First-principles data

r²SCAN gives ScHfFeIr (space group F-43m) a σ_abs/V for a small spherical nanoparticle in water at λ = 400–700 nm of 11 μm²/μm³ and a σ_abs/V for a small spherical nanoparticle in water at λ = 700–1350 nm of 6.1 μm²/μm³.
r²SCAN predicts that Ti5Ir3 (space group No. 123) has a σ_abs/V for a small spherical nanoparticle in water at λ = 400–700 nm of 9.8 μm²/μm³ and a σ_abs/V for a small spherical nanoparticle in water at λ = 700–1350 nm of 3.7 μm²/μm³.
r²SCAN gives Sc4GeC2Bi (space group P-6m2) a σ_abs/V for a small spherical nanoparticle in water at λ = 400–700 nm of 17 μm²/μm³ and a σ_abs/V for a small spherical nanoparticle in water at λ = 700–1350 nm of 5.0 μm²/μm³.
r²SCAN gives LaNi4Cu (space group No. 65) a σ_abs/V for a small spherical nanoparticle in water at λ = 400–700 nm of 16 μm²/μm³ and a σ_abs/V for a small spherical nanoparticle in water at λ = 700–1350 nm of 4.0 μm²/μm³.
r²SCAN gives Ba3GaAlSi2 (space group No. 44) a σ_abs/V for a small spherical nanoparticle in water at λ = 400–700 nm of 12 μm²/μm³ and a σ_abs/V for a small spherical nanoparticle in water at λ = 700–1350 nm of 4.7 μm²/μm³.
r²SCAN gives Ta6W5Rh (space group No. 71) a σ_abs/V for a small spherical nanoparticle in water at λ = 400–700 nm of 13 μm²/μm³ and a σ_abs/V for a small spherical nanoparticle in water at λ = 700–1350 nm of 3.9 μm²/μm³.
r²SCAN predicts that ZrPd6Pt2 (space group No. 12) has a σ_abs/V for a small spherical nanoparticle in water at λ = 400–700 nm of 14 μm²/μm³ and a σ_abs/V for a small spherical nanoparticle in water at λ = 700–1350 nm of 3.4 μm²/μm³.
r²SCAN predicts that CuSe2 (copper diselenide) (space group No. 205) has a σ_abs/V for a small spherical nanoparticle in water at λ = 400–700 nm of 14 μm²/μm³ and a σ_abs/V for a small spherical nanoparticle in water at λ = 700–1350 nm of 17 μm²/μm³.
r²SCAN predicts that Ba2IrAuZn6 (space group Fm-3m) has a σ_abs/V for a small spherical nanoparticle in water at λ = 400–700 nm of 9.8 μm²/μm³ and a σ_abs/V for a small spherical nanoparticle in water at λ = 700–1350 nm of 6.3 μm²/μm³.
r²SCAN gives TaWAl2 (space group No. 6) a σ_abs/V for a small spherical nanoparticle in water at λ = 400–700 nm of 10 μm²/μm³ and a σ_abs/V for a small spherical nanoparticle in water at λ = 700–1350 nm of 4.5 μm²/μm³.
r²SCAN+rVV10 gives Ru2I5Br (space group No. 38) a σ_abs/V for a small spherical nanoparticle in water at λ = 400–700 nm of 13 μm²/μm³ and a σ_abs/V for a small spherical nanoparticle in water at λ = 700–1350 nm of 2.0 μm²/μm³.
r²SCAN gives HfCrCo (space group No. 74) a σ_abs/V for a small spherical nanoparticle in water at λ = 400–700 nm of 11 μm²/μm³ and a σ_abs/V for a small spherical nanoparticle in water at λ = 700–1350 nm of 4.0 μm²/μm³.